crystal	case	method	remark	result
Cu(acac)2 adsorbed on Al-terminated θ-CuAl2(001) precovered with 2.7 C2H5 per nm²	1.83 nm² cell, acac: acetylacetonate	rev-vdW-DF2	the surface itself rearranges; a bond is so stretched that an adsorbate may be little more than its pieces; it may split as it lands	shortest bond from adsorbate Cu to surface Cu 2.40 Å; shortest bond from adsorbate Cu to surface Al 2.43 Å; shortest bond from adsorbate C to surface Al 2.12 Å; shortest bond from adsorbate O to surface Al 1.80 Å; longest C-C bond length within the adsorbate 1.53 Å; longest C-O bond length within the adsorbate 1.51 Å
Cu(hfac) adsorbed on Cu(111)	hfac: hexafluoroacetylacetonate	rev-vdW-DF2	-	shortest bond from adsorbate Cu to surface Cu 2.40 Å; longest Cu-O bond length within the adsorbate 2.09 Å; longest O-C bond length within the adsorbate 1.27 Å; longest C-C bond length within the adsorbate 1.55 Å; longest C-F bond length within the adsorbate 1.36 Å